Simulation summary

compound	symmetry	functional	mean atomic volume [Å³ per atom]
L12 vanadium trialuminide	Pm$\bar{3}$m, cubic	r²SCAN	15.0
Au$_{3}$(NO$_{2}$)$_{4}$(NO$_{3}$)$_{16}$As	P$\bar{1}$, triclinic	HSE06+D3	13.2